Computed values

r²SCAN+rVV10 predicts that the reaction N-H* + N-Hf(NH2)3* → (N)2Hf(NH2)2* + NH3 (condensation; following N-H* + HfCl4 → N-HfCl3* + HCl and then N-HfCl3* + NH3 → N-HfCl2(NH2)* + HCl and then N-HfCl2(NH2)* + NH3 → N-HfCl(NH2)2* + HCl and then N-HfCl(NH2)2* + NH3 → N-Hf(NH2)3* + HCl; the grafted Hf is bonded to one N and two NH2 of the surface) on β-Si3N4(0001) bearing 6.0 NH2 groups and 6.0 NH groups per nm² (1.50 nm² cell) has a Bader charge of the reacting H atom at the transition state of 0.50 e and a Bader charge of the reacting Hf atom at the transition state of 2.58 e.
r²SCAN+rVV10 gives the reaction N-H* + InMe3 → N-InMe2* + CH4 (first ligand exchange) on TiN(111), with a full layer of NH in the places of the next N (0.93 nm² cell) a Bader charge of the reacting H atom at the transition state of 0.38 e, a Bader charge of the reacting In atom at the transition state of 1.43 e and a Bader charge of the reacting C atom at the transition state of -0.38 e.
r²SCAN+rVV10 gives the reaction BuPO3H2 → O2P(OH)Bu* + H* (by O-H scission; BuPO3H2 = butylphosphonic acid) on clean Ru(0001) (1.01 nm² cell) a Bader charge of the reacting H atom at the transition state of 0.25 e.
r²SCAN+rVV10 gives the reaction N-H* + Hf(MeCp)2Me2 → N-Hf(MeCp)2Me* + CH4 (with that N pulled off the surface in the product's settled form, so that the unit has no bond to the surface; Hf(MeCp)2Me2 = dimethylbis(methylcyclopentadienyl)hafnium) on AlN(0001) surface terminated by NH2 on three quarters of the top Al and by NH3 on the remaining quarter (1.00 nm² cell) (remark: the polar slab has an unscreened field; the saddle covers only part of the step) a Bader charge of the reacting H atom at the transition state of 0.29 e, a Bader charge of the reacting Hf atom at the transition state of 2.15 e and a Bader charge of the reacting C atom at the transition state of -0.40 e.
r²SCAN+rVV10 gives the reaction [C6H5N]H* + Hf(NMe2)4 → [C6H5N]Hf(NMe2)3* + HNMe2 (Hf(NMe2)4 = tetrakis(dimethylamido)hafnium) at a full inhibitor layer of aniline (bound by aniline + OH* → C6H6N* + H2O; 2.3 per nm²), less one molecule per cell, on hydroxylated m-ZrO2(-111), bridging OH coverage 4.5 nm⁻² (1.33 nm² cell) a Bader charge of the reacting H atom at the transition state of 0.44 e and a Bader charge of the reacting Hf atom at the transition state of 2.55 e.
r²SCAN+rVV10 gives the reaction O-H* + Hf(OtBu)4 → O-Hf(OtBu)3* + tBuOH (Hf(OtBu)4 = tetrakis(tert-butoxo)hafnium) on Cu2O(100) model of the Cu native oxide, with 5.6 bridging OH sites per nm² (1.43 nm² cell) (remark: crowded by its periodic images) a Bader charge of the reacting H atom at the transition state of 0.62 e and a Bader charge of the reacting Hf atom at the transition state of 2.68 e.
r²SCAN+rVV10 gives the reaction H(g) + CH3* → CH4(g) (abstraction by a radical) at a surface C atom on (000-1) surface of 4H-SiC with H adsorbed on the remaining sites (a neighbouring C bears H, 0.98 nm² cell) (remark: charges from the smooth valence density) a Bader charge on the reacting H atom in the transition state of -0.06 e.
r²SCAN+rVV10 gives the reaction O-H* + InMe3 → O-InMe2* + CH4 (InMe3 = trimethylindium) on OH-terminated amorphous Al2O3 (7.2 OH nm⁻²) (1.11 nm² cell) (remark: one patch of a glass that a learned potential made; the slab has a lower form) a Bader charge of the reacting H atom at the transition state of 0.47 e, a Bader charge of the reacting In atom at the transition state of 1.40 e and a Bader charge of the reacting C atom at the transition state of -0.49 e.
r²SCAN+rVV10 predicts that the reaction O-H* + Hf(OtBu)4 → O-Hf(OtBu)3* + tBuOH (Hf(OtBu)4 = tetrakis(tert-butoxo)hafnium) at a full inhibitor layer of butylphosphonic acid (bound by BuPO3H2 + OH* → PC4H10O3* + H2O; 3.3 per nm²), less one molecule per cell, on OH-terminated amorphous HfO2 (6.7 OH nm⁻²) (1.19 nm² cell) (remark: a surface atom is drawn up, over an unknown barrier; an unconfirmed saddle; one patch of a glass that a learned potential made) has a Bader charge of the reacting H atom at the transition state of 0.62 e and a Bader charge of the reacting Hf atom at the transition state of 2.67 e.
r²SCAN+rVV10 predicts that the reaction O-H* + Ti(OiPr)4 → O-Ti(OiPr)3* + iPrOH (first ligand exchange) on hydroxylated (111) surface of bixbyite-type In2O3, bearing 3.4 bridging OH groups per square nanometre (1.78 nm² cell) has a Bader charge of the reacting H atom at the transition state of 0.61 e and a Bader charge of the reacting Ti atom at the transition state of 2.28 e.
r²SCAN+rVV10 gives the reaction [C7H17NO2Si]H* + Hf(NMe2)4 → [C7H17NO2Si]Hf(NMe2)3* + HNMe2 (Hf(NMe2)4 = tetrakis(dimethylamido)hafnium) at a full inhibitor layer of (3-aminopropyl)triethoxysilane (bound by APTES + H* → SiC7H18NO2* + C2H6O; 1.4 per nm²) on OH-terminated amorphous SiO2 (4.1 OH nm⁻²) (1.45 nm² cell) (remark: one patch of a glass that a learned potential made; the slab has a lower form) a Bader charge of the reacting H atom at the transition state of 0.48 e and a Bader charge of the reacting Hf atom at the transition state of 2.46 e.
r²SCAN+rVV10 gives the reaction OH* + EtOH → OEt* + H2O (EtOH = ethanol) on OH-terminated amorphous TiO2 (4.1 OH nm⁻²) (1.46 nm² cell) (remark: one patch of a glass that a learned potential made; the saddle may be that of another motion) a Bader charge of the reacting H atom at the transition state of 0.61 e.
r²SCAN+rVV10 predicts that the reaction Ga(CH3)2* + H* → GaCH3* + CH4(g) (elimination from an adsorbed fragment; the group's CH3 leaves with the other site's H) at two bonded surface atoms (Ga-H and N-Ga(CH3)2) on otherwise clean GaN(10-10) surface (1.32 nm² cell) has a Bader charge of the reacting H atom at the transition state of -0.08 e and a Bader charge of the reacting C atom at the transition state of -0.35 e.
r²SCAN+rVV10 gives the reaction HCOOH → O2CH* + H* (by O-H scission) on clean Mo(110) (1.12 nm² cell) a Bader charge of the reacting H atom at the transition state of 0.11 e.
r²SCAN+rVV10 predicts that the reaction [C2H3O2]H* + Ru(EtCp)2 → [C2H3O2]Ru(EtCp)* + EtCpH (Ru(EtCp)2 = bis(ethylcyclopentadienyl)ruthenium) at a full inhibitor layer of acetic acid (bound by AcOH + OH* → C2H3O2* + H2O; 3.9 per nm²) on amorphous Ta2O5 with 4.7 OH per nm² (1.27 nm² cell) (remark: one patch of a glass that a learned potential made; the reference layer relaxed to a lower form; the slab has a lower form) has a Bader charge of the reacting H atom at the transition state of 0.13 e, a Bader charge of the reacting O atom at the transition state of -1.27 e, a Bader charge of the reacting Ru atom at the transition state of 0.77 e and a Bader charge of the reacting C atom at the transition state of -0.06 e.
r²SCAN+rVV10 gives the reaction O-H* + GaMe3 → O-GaMe2* + CH4 (first ligand exchange) on wurtzite ZnO(0001) with a bridging hydroxyl coverage of 5.6 OH/nm² (1.08 nm² cell) (remark: the polar slab has an unscreened field) a Bader charge of the reacting H atom at the transition state of 0.39 e, a Bader charge of the reacting Ga atom at the transition state of 1.51 e and a Bader charge of the reacting C atom at the transition state of -0.40 e.